ωB97M-V/C-PCM//B3LYP-D4 with no outer waters run on C6H4NO2⁻ binding to [Ce(H2O)8]³⁺ in water (giving [Ce(C6H4NO2)(H2O)7]²⁺ + H2O), ligand, in any protonation state: picolinate (remark: the same calculation in ωB97M-V/SMD missed its lab check) finished: log K for binding at 25 °C = 17.7
PBE0-D3(BJ)/SMD//B3LYP-D4 with 12 explicit outer waters run on ligand exchange [Cu(H2O)6]²⁺ + C5HF6O2⁻ ⇄ [Cu(C5HF6O2)(H2O)4]⁺ + 2 H2O in aqueous medium, ligand, in any protonation state: hexafluoroacetylacetonate (remark: the same calculation in ωB97M-V/SMD missed its lab check; the method's mean absolute error on like measurements is 3.3 log units) finished: log K for binding at 25 °C = 7.7